DFT results

At the HSE06 level, WZ AlAs (under uniaxial strain of +1.5% in the [1-100] direction, other dimensions fixed) shows a calculated band gap Eg of 2.31 eV. In the lab, unstrained AlAs (F-43m) shows a band gap of 2.16 eV (298 K). According to PBE, monoclinic In2GaAlSe6 (Cm) has a formation energy per atom of -0.55 eV per atom.